First-principles data

Formula  Space group  Case  Method  Result
Sc2Ni2BiSb  R3m  neutral Sb-on-Sc antisite (10-fold site), 24-atom cell, from the pure elements  GGA-PBEsol  energy of formation 2.99 eV
Ba3Ta2TiO9  P-3m1  neutral antisite titanium on the tantalum sublattice (TiTa), 45-atom supercell  LDA  mean density of states in a window of roughly ±0.4 eV centred on EF 0.242 states/eV per atom